First-principles data

With DFT-LDA, we obtain for As2Se3 (No. 14) (remark: doubtful: it includes the strain energy of another functional's geometry) an enthalpy of formation of -0.07 eV/atom. Experiment gives it a formation enthalpy of -102.5 kJ/mol (monoclinic, 298.15 K). With PBE+D3(BJ), we obtain for a sheet of TaSeS (R3m) (1 layer) an electronic DOS in a window of about ±0.2 eV centered on the Fermi energy of 0.795 states/eV per atom. Calculations on the (0 1 0) surface of GeSi7 (No. 35) (hydrogen-terminated film, 4.7 Å thick) with PET-OMat-S (machine-learned potential) yield a surface energy referenced to the bulk and molecular H2 of 0.344 J/m². Calculations on In2Al3As5 (Cm) with DFT (r2SCAN) yield a unit cell dimension a of 7.157 Å, a lattice parameter b of 4.132 Å and a unit cell dimension c of 17.09 Å. Calculations on the (010) surface of Ga3AsSb2 (Imm2) (19.3 Å film) with PBEsol+D3(BJ) yield an ionisation energy of 4.48 eV. With DFT (PBE), we obtain for the (10-10) surface of BiTe2Tl (No. 166) (7.9-Å-thick slab) an ionisation energy of 4.46 eV. With DFT (PBE), we obtain for the (11-20) surface of AlGaPSb (No. 160) (8.2-Å-thick slab) a conduction band minimum below the vacuum level of 3.95 eV. With DFT (PBE), we obtain for substitutional bromine on the selenium site (Br_Se) (next to 3 Zr) in HfSe4Zr (No. 164) (doped with 6.25% bromine and biaxially strained by +1.5% in the (0001) plane) (remark: doubtful) a total spin magnetic moment of the cell of 0.330 Bohr magnetons and a largest local magnetic moment (spin contribution) of 0.103 Bohr magnetons.